First-principles data

LDA gives Cu7Cd (space group Fm-3m) an electronic density of states near the Fermi level (within about 0.2 eV) of 0.300 states/eV per atom.
PBEsol+SOC gives AlHfIr2 (space group Fm-3m) an electronic density of states near the Fermi level (within about 0.2 eV) of 0.806 states/eV per atom.
PBEsol gives hcp Cu (space group P63/mmc) (+4.5% biaxial strain in the (0001) plane, other dimensions held) an electronic density of states near the Fermi level (within about 0.2 eV) of 0.333 states/eV per atom, a Fermi velocity averaged over the Fermi surface of 9.488 10⁵ m/s, a strain energy of 46.71 meV per atom and an average in-plane stress (σxx + σyy)/2 (tensile > 0) of 13.18 GPa.
WC predicts that MgNi4Sn2Sr (space group R-3m) has an electronic density of states near the Fermi level (within about 0.2 eV) of 0.622 states/eV per atom.